DFT results

[r²SCAN] CoNi3Pt2 (space group C2/m): formation energy per atom = -0.07 eV atom⁻¹
[r²SCAN] VRu3Ir2 (space group Cmcm): formation energy per atom = -0.28 eV atom⁻¹
[r²SCAN] NaRhS2 (space group P-3m1): formation energy per atom = -0.94 eV atom⁻¹
[r²SCAN] Ti6AgAu (space group Pm-3): formation energy per atom = -0.18 eV atom⁻¹
[r2SCAN+rVV10] NiTiF8 (space group C2/c): formation energy per atom = -2.62 eV atom⁻¹
[r2SCAN+rVV10] Cs2ZnTiSe4 (space group Fddd): formation energy per atom = -1.36 eV atom⁻¹
[r²SCAN] Ag2Ga2SeS3 (space group C2): formation energy per atom = -0.61 eV atom⁻¹
[r²SCAN] Sc11Tl2B20 (space group P-6m2): formation energy per atom = -0.82 eV atom⁻¹
[DFT-LDA] La7Nb (space group Fm-3m): formation energy per atom = 0.22 eV atom⁻¹
[r2SCAN+rVV10] Li2BeGeSe4 (space group Pmn21): formation energy per atom = -0.89 eV atom⁻¹
[r²SCAN] KCu6O8 (space group P42/nmc): formation energy per atom = -0.70 eV atom⁻¹
[r²SCAN] LaCoAl (space group C2/m): formation energy per atom = -0.32 eV atom⁻¹
[r²SCAN] KSrCaNClF (space group P3m1): formation energy per atom = -2.13 eV atom⁻¹
[r²SCAN] Ag7V8O24 (space group P1): formation energy per atom = -1.87 eV atom⁻¹
[r²SCAN] Zn12ScHfTi4O7N11 (space group Pc): formation energy per atom = -1.33 eV atom⁻¹
[r²SCAN] Sr2Ca3Si2N6 (space group C2/m): formation energy per atom = -1.28 eV atom⁻¹
[r2SCAN+rVV10] K4MgS3 (space group C222_1): formation energy per atom = -1.21 eV atom⁻¹
[r2SCAN+U] HgMoO4 (space group P-1): formation energy per atom = -1.45 eV atom⁻¹
[r2SCAN+D4] Nb2Mo3Te10 (space group C2/m): formation energy per atom = -0.38 eV atom⁻¹
[r²SCAN] Ca5Pd24Ag3 (space group Cmm2): formation energy per atom = -0.32 eV atom⁻¹
[GGA-PBEsol] Hf5In2B8 (space group P-6m2): formation energy per atom = -0.88 eV atom⁻¹
[r2SCAN+rVV10] AgBeGaTe3 (space group Cc): formation energy per atom = -0.33 eV atom⁻¹
[r2SCAN+U] cubic Cr3B7O13Br boracite: formation energy per atom = -2.46 eV atom⁻¹
[r²SCAN] MgSO4 (space group Cmcm): formation energy per atom = -2.12 eV atom⁻¹; vs experiment: formation enthalpy = -2.2195 eV/atom (298 K)
[r²SCAN] Fe4NiGa (space group C2/m): formation energy per atom = -0.09 eV atom⁻¹
[r²SCAN] CaZn3Al2Ta2O12 (space group Pn-3): formation energy per atom = -2.74 eV atom⁻¹
[r²SCAN] LiAl3SiB2O10 (space group P2_1): formation energy per atom = -2.97 eV atom⁻¹
[HSE] BaSr2Mg2Cu2As2P2 (space group P-31m): formation energy per atom = -0.97 eV atom⁻¹
[r2SCAN+rVV10] Pd2GaAlOs4As4Te6 (space group P-1): formation energy per atom = -0.32 eV atom⁻¹
[r²SCAN] ZrMo2C2 (space group R-3m): formation energy per atom = -0.40 eV atom⁻¹
[r²SCAN] Sc3O (space group R-3m): formation energy per atom = -1.53 eV atom⁻¹
[r²SCAN] raspite (PbWO4) (space group P21/c): formation energy per atom = -2.08 eV atom⁻¹; vs experiment: PbWO4 (I41/a): formation enthalpy = -1122 kJ/mol (298 K)